Calculated properties

Task: estimate the LAK on r2SCAN geometries result for an O atom (bonded to 3 In and 1 Ga; 2.78 Å from the defect) at interstitial H (charge -1; as H on metal; nearest metals Zn at 1.7 Å, In at 1.9 Å, Zn at 2.6 Å, Ga at 2.8 Å and Ga at 3.0 Å) in a-InGaZnO4 (cooling rate 270 K/ps) (remark: such values missed their lab check; a learned potential made the glass; usually not the lowest form at this charge).
Answer: NQCC C_Q for ¹⁷O -2.71 MHz